w-ZnS:Cd with Cd at 41.7% of cation sites, 0 GPa, one Zn₂₈Cd₂₀S₄₈ quasirandom supercell, spatially uniform +P to −P switching through P6_3/mmc by HSE06 on r2SCAN+rVV10 geometries (remark: not checked against measurements) => energy barrier to polarisation reversal, ΔEb 279.2 meV per formula unit
polar Pca2₁ HfO₂ containing Gd on 6.25% of cation sites together with compensating O-site vacancies on 1.56% of O sites, (001)-oriented film at +3% epitaxial strain, biaxial, one Hf₃₀Gd₂O₆₃ special quasirandom structure, uniform switching through the Pbcm phase, oxygen ions passing through the cation planes by r2SCAN+rVV10 (remark: not checked against measurements) => energy barrier to polarisation reversal, ΔEb 169.7 meV per formula unit, ΔE(reversed − initial), same dopant site occupancy 5.5 meV per formula unit, c-axis spontaneous polarization, half the polarization change on switching 72.9 μC/cm2
(Be, Ge)-codoped w-GaN with Be on 25% and Ge on 25% of cation sites, 0 GPa, one Ga₂₄Be₁₂Ge₁₂N₄₈ quasirandom supercell, spatially uniform +P to −P switching through P6_3/mmc by r2SCAN+rVV10 (remark: not checked against measurements) => energy barrier to polarisation reversal, ΔEb 463.9 meV per formula unit, ΔE(reversed − initial), same dopant site occupancy 6.9 meV per formula unit, c-axis spontaneous polarization, half the polarization change on switching 143.0 μC/cm2
polar orthorhombic (Pca21) Hf0.5Zr0.5O2 with Be on 3.12% of the cation sites and compensating vacancies on 1.56% of the O sites, (111) film at +2% biaxial strain, one quasi-random Zr16Hf15BeO63 cell, uniform polarization reversal with the polar and spacer layers swapping roles by DFT (r2SCAN) (remark: not checked against measurements; another path to the same state is lower) => energy barrier to polarisation reversal, ΔEb 48.0 meV per formula unit
polar orthorhombic ZrO₂ (space group Pca2₁), (011) film, biaxial strain ε = +1%, uniform switching, spacer layer becoming polar and polar layer becoming spacer by DFT (LDA) (remark: not checked against measurements) => energy barrier to polarisation reversal, ΔEb 45.0 meV per formula unit, c-axis spontaneous polarization, half the polarization change on switching 54.4 μC/cm2
cation-codoped polar orthorhombic ZrO₂ containing Ba (6.25% of cation sites) and Nb (12.5% of cation sites), zero stress, single Zr₂₆Nb₄Ba₂O₆₄ SQS, homogeneous polarization switching via the tetragonal phase by DFT (PBEsol) (remark: not checked against measurements) => energy barrier to polarisation reversal, ΔEb 27.0 meV per formula unit, ΔE(reversed − initial), same dopant site occupancy -18.3 meV per formula unit, c-axis spontaneous polarization, half the polarization change on switching 53.5 μC/cm2
wurtzite GaN with Sr on 4.17% of the cation sites and Ge on 4.17% of the cation sites, stress-free, one quasi-random Ga44Sr2Ge2N48 cell, uniform polarization reversal through the layered hexagonal structure by r2SCAN+rVV10 (remark: not checked against measurements) => energy barrier to polarisation reversal, ΔEb 479.8 meV per formula unit, ΔE(reversed − initial), same dopant site occupancy 2.5 meV per formula unit, c-axis spontaneous polarization, half the polarization change on switching 131.7 μC/cm2
(Zn, Hf)-codoped w-AlN with Zn on 16.7% and Hf on 16.7% of cation sites, (0001) film, εxx = εyy = 0%, single SQS cell (Al₃₂Zn₈Hf₈N₄₈), lowest unconstrained switching pathway found, 48 f.u. switched by r2SCAN+rVV10 (remark: not checked against measurements) => energy barrier to polarisation reversal, ΔEb 74.5 meV per formula unit
polar orthorhombic (Pca21) HfO2 with Y on 12.5% of the cation sites, Ti on 6.25% of the cation sites and compensating vacancies on 3.12% of the O sites, stress-free, one quasi-random Hf26Y4Ti2O62 cell, lowest unconstrained path found for polarization reversal in 32 formula units by HSE06 on r2SCAN+rVV10 geometries (remark: not checked against measurements; the polar phase is strongly distorted) => energy barrier to polarisation reversal, ΔEb 48.3 meV per formula unit
wurtzite AlN with In on 12.5% of the cation sites and Y on 12.5% of the cation sites, stress-free, one quasi-random Al36In6Y6N48 cell, uniform polarization reversal through the layered hexagonal structure by DFT (r2SCAN) (remark: not checked against measurements) => energy barrier to polarisation reversal, ΔEb 263.5 meV per formula unit, ΔE(reversed − initial), same dopant site occupancy 1.0 meV per formula unit, c-axis spontaneous polarization, half the polarization change on switching 120.7 μC/cm2
polar orthorhombic (Pca21) HfO2 with Ca on 3.12% of the cation sites and Ta on 6.25% of the cation sites, stress-free, one quasi-random Hf29Ta2CaO64 cell, uniform polarization reversal through the tetragonal structure by r2SCAN+rVV10 (remark: not checked against measurements) => energy barrier to polarisation reversal, ΔEb 75.3 meV per formula unit, ΔE(reversed − initial), same dopant site occupancy -4.0 meV per formula unit, c-axis spontaneous polarization, half the polarization change on switching 54.2 μC/cm2
(Li, Si)-codoped w-AlN with Li on 12.5% and Si on 25% of cation sites, 0 GPa, one Al₃₀Si₁₂Li₆N₄₈ quasirandom supercell, spatially uniform +P to −P switching through P6_3/mmc by DFT (LDA) (remark: not checked against measurements) => energy barrier to polarisation reversal, ΔEb 185.7 meV per formula unit, ΔE(reversed − initial), same dopant site occupancy -0.6 meV per formula unit, c-axis spontaneous polarization, half the polarization change on switching 140.6 μC/cm2